rev-vdW-DF2 gives the band of the O-H stretch of hydrogen-bonded OH bonded to Si (2 modes per cell) at the reacting site before the step Hf-O-H* + ZnEt2 → Hf-O-ZnEt* + C2H6 (earlier: HfCl4 binds at O-H and loses Cl as HCl, then H2O replaces the grafted group's Cl with OH, releasing HCl (three times)) on α-cristobalite SiO2(101) with 4.9 single silanols per nm² (1.6 nm² cell) (remark: such values missed their lab check in r2SCAN+rVV10) a harmonic wavenumber (intensity-weighted mean) of 3206 cm-1. DFT (PBEsol) predicts that the band of the symmetric N-H stretch of weakly hydrogen-bonded NH2 bonded to Ga (2 modes per cell) at the reacting site before the step N-H* + SiMe3(NMe2) → N-SiMe3* + HNMe2 on GaN(10-10), with one NH2 on each top Ga and one H on each top N (1.0 nm² cell) has a harmonic wavenumber (intensity-weighted mean) of 3274 cm-1. r2SCAN meta-GGA predicts that the C_{Al}–Zn_{Al} center in corundum (Al2O3) (charge +1, C1 symmetry, local vibrational mode: the highest of 3, mainly a stretch of O-C) (remark: its lab check passed, but had no case like this) has a harmonic wavenumber of 1442 cm-1, a harmonic wavenumber (¹³C in place of ¹²C at the defect's C) of 1400 cm-1 and a harmonic wavenumber (¹⁸O in place of ¹⁶O at an O 1.28 Å from the defect's C) of 1427 cm-1. DFT (PBEsol) gives the band of the Si-C stretch of CH3 bonded to Si (one mode per cell) at the reacting site after the step SiH3CH3(g) → SiH3* + CH3* (at the two atoms of one dimer (bare Si and bare Si)) on otherwise H-terminated Si(001)-2×1 (simulation cell of 2.4 nm²) (remark: the product may have lower forms) a harmonic wavenumber of 673 cm-1.